Calculated properties

La6Pt13Zn4 in Im-3m by DFT (r2SCAN) -> interband part of Im ε(ω) at a photon energy of 3 eV 13, interband part of Im ε(ω) at a photon energy of 5 eV 9.2
SrCrF5 in P212121 by r2SCAN+U -> modulus of rigidity 20.6 GPa, Young's modulus E 52.5 GPa, Poisson's ratio 0.27, mass per unit volume 4.20 g/cm3, K 35.4 GPa, universal anisotropy 1.2
NH4Sm(C2O4)(SO4)·H2O in P21/c by hybrid DFT (HSE06) (remark: 4f levels left out) -> calculated direct band gap 5.24 eV
YCu6In6 in Immm by DFT (r2SCAN) -> average interband ε₂ between 800 and 2500 nm 39
Ta4InC3 in P63/mmc by DFT (r2SCAN) -> interband part of Im ε(ω) at a photon energy of 3 eV 16, interband part of Im ε(ω) at a photon energy of 5 eV 10
CsPu2O8 in P1 by DFT (r2SCAN) -> energy above the convex hull 190 meV per atom, cohesive energy 4.83 eV per atom, mass per unit volume 5.69 g/cm3, E_form (SOC) -2.193 eV per atom
LaScMgGe2 in I-4m2 by DFT (r2SCAN) -> reflectance dip wavelength 400 nm, reflectance at the dip minimum 41 %
Dy11In6Si4 in I4/mmm by DFT (r2SCAN) -> average volume per atom 25.2 A^3/atom